First-principles data

Sc4GeBr6 (space group Pbam) was studied in r2SCAN+rVV10, where its electrons per atom (filled shells, Sc 3d) equals 1.7, its band centre from the Fermi level (filled shells, Sc 3d) equals -3.01 eV, its electrons per atom (filled shells, Ge 4s) equals 1.4, its band centre from the Fermi level (filled shells, Ge 4s) equals -9.10 eV, its electrons per atom (filled shells, Ge 4p) equals 3.4 and its band centre from the Fermi level (filled shells, Ge 4p) equals -2.45 eV. Rb$_3$Ti$_3$P$_7$S$_{25}$ (space group P6$_3$) was studied in r2SCAN+rVV10, where its electrons per atom (filled shells, Rb 4p) equals 6.0, its band centre from the valence band top (filled shells, Rb 4p) equals -10.10 eV, its electrons per atom (filled shells, Ti 3d) equals 2.6, its band centre from the valence band top (filled shells, Ti 3d) equals -2.40 eV, its electrons per atom (filled shells, P 3p) equals 2.8 and its electrons per atom (filled shells, S 3p) equals 4.5. Ti$_2$CoIr$_2$PdAl$_2$ (space group P-4m2) was studied in r2SCAN, where its electrons per atom (filled shells, Pd 4d) equals 9.2, its band centre from the Fermi level (filled shells, Pd 4d) equals -4.22 eV, its electrons per atom (filled shells, Al 3p) equals 2.5 and its band centre from the Fermi level (filled shells, Al 3p) equals -4.09 eV. Within r2SCAN, Mg$_2$Au$_4$ZnGe (space group R-3m) is found to have an electrons per atom (filled shells, Ge 4p) of 3.3 and a band centre from the Fermi level (filled shells, Ge 4p) of -3.94 eV. Sc$_6$Zn$_2$Ga (space group Immm) was studied in r2SCAN, where its electrons per atom (filled shells, Sc 3d) equals 1.9, its band centre from the Fermi level (filled shells, Sc 3d) equals -1.14 eV, its electrons per atom (filled shells, Zn 3d) equals 9.9, its band centre from the Fermi level (filled shells, Zn 3d) equals -7.33 eV, its electrons per atom (filled shells, Ga 4s) equals 1.3 and its band centre from the Fermi level (filled shells, Ga 4s) equals -6.41 eV. fergusonite TmNbO$_4$ was studied in r2SCAN, where its electrons per atom (filled shells, Tm 5d) equals 1.1, its band centre from the valence band top (filled shells, Tm 5d) equals -2.99 eV, its electrons per atom (filled shells, Nb 4d) equals 2.5, its band centre from the valence band top (filled shells, Nb 4d) equals -3.49 eV, its electrons per atom (filled shells, O 2p) equals 4.8 and its band centre from the valence band top (filled shells, O 2p) equals -2.19 eV. Within r2SCAN, Y$_{11}$Ag$_4$In$_9$ (space group Cmmm) is found to have an electrons per atom (filled shells, Y 4d) of 2.1, a band centre from the Fermi level (filled shells, Y 4d) of -2.01 eV, an electrons per atom (filled shells, Ag 4d) of 9.7, a band centre from the Fermi level (filled shells, Ag 4d) of -5.67 eV, an electrons per atom (filled shells, In 5s) of 1.2 and a band centre from the Fermi level (filled shells, In 5s) of -5.84 eV. Sc$_2$NbGa$_3$ (space group Cmmm) was studied in r2SCAN, where its electrons per atom (filled shells, Ga 4p) equals 2.3 and its band centre from the Fermi level (filled shells, Ga 4p) equals -2.92 eV. In$_3$Ga (space group Cmcm) was studied in r2SCAN, where its electrons per atom (filled shells, Ga 4p) equals 1.9 and its band centre from the Fermi level (filled shells, Ga 4p) equals -3.52 eV. CuMgF5 (space group P21/c) was studied in r2SCAN, where its electrons per atom (filled shells, Cu 3d) equals 8.6, its band centre from the valence band top (filled shells, Cu 3d) equals -3.28 eV, its electrons per atom (filled shells, F 2p) equals 5.7 and its band centre from the valence band top (filled shells, F 2p) equals -1.99 eV. Within r2SCAN, Zr2Co3 (space group Fdd2) is found to have an electrons per atom (filled shells, Zr 4d) of 3.1, a band centre from the Fermi level (filled shells, Zr 4d) of -2.26 eV, an electrons per atom (filled shells, Co 3d) of 7.8 and a band centre from the Fermi level (filled shells, Co 3d) of -2.38 eV. Ti$_3$VSb$_2$(PO$_4$)$_6$ (space group R3) was studied in r2SCAN+U, where its electrons per atom (filled shells, Ti 3d) equals 2.0, its band centre from the valence band top (filled shells, Ti 3d) equals -5.11 eV, its electrons per atom (filled shells, V 3d) equals 3.4, its band centre from the valence band top (filled shells, V 3d) equals -0.78 eV, its electrons per atom (filled shells, Sb 5s) equals 1.8 and its band centre from the valence band top (filled shells, Sb 5s) equals -9.22 eV. Within r2SCAN, LaPt2Si2 (space group P4/nmm) is found to have an electrons per atom (filled shells, La 5d) of 2.3, a band centre from the Fermi level (filled shells, La 5d) of -2.99 eV, an electrons per atom (filled shells, La 4f) of 0.2, a band centre from the Fermi level (filled shells, La 4f) of -2.40 eV, an electrons per atom (filled shells, Pt 5d) of 8.9 and a band centre from the Fermi level (filled shells, Pt 5d) of -4.25 eV. CsLiPuCl$_5$ (space group C2/c) was studied in r2SCAN+U, where its electrons per atom (filled shells, Cs 5p) equals 6.0, its band centre from the valence band top (filled shells, Cs 5p) equals -7.35 eV, its electrons per atom (filled shells, Pu 6d) equals 1.8, its electrons per atom (filled shells, Pu 5f) equals 5.2, its band centre from the valence band top (filled shells, Pu 5f) equals -0.65 eV and its electrons per atom (filled shells, Cl 3p) equals 5.5. Within r2SCAN+rVV10, RbOH·3H2O (space group P21/c) is found to have an electrons per atom (filled shells, Rb 4p) of 6.0, a band centre from the valence band top (filled shells, Rb 4p) of -8.61 eV, an electrons per atom (filled shells, O 2p) of 5.1, a band centre from the valence band top (filled shells, O 2p) of -2.56 eV, an electrons per atom (filled shells, H 1s) of 0.4 and a band centre from the valence band top (filled shells, H 1s) of -5.87 eV. Within r2SCAN, YRhCu (space group Cmcm) is found to have an electrons per atom (filled shells, Y 4d) of 2.0, a band centre from the Fermi level (filled shells, Y 4d) of -2.47 eV, an electrons per atom (filled shells, Rh 4d) of 8.5, a band centre from the Fermi level (filled shells, Rh 4d) of -2.33 eV, an electrons per atom (filled shells, Cu 3d) of 9.7 and a band centre from the Fermi level (filled shells, Cu 3d) of -2.92 eV.